Calculated properties

formula & symmetry & theory & spectral width of the indefinite-permittivity range [eV] & interband ε$_2$ averaged over 800–2500 nm \\
\hline
Fe2Al & Cmcm & DFT-r2SCAN & 0.00 & 36 \\